DFT results

DFT (r2SCAN) gives the (01-11) facet of calcium metaniobate (CaNb2O6) (P-3, no. 147) a surface energy of 0.67 J/m^2.

DFT (r2SCAN) predicts that the (001) surface of Na4Li3Se (P4/nmm) has a surface energy of 0.20 J/m^2.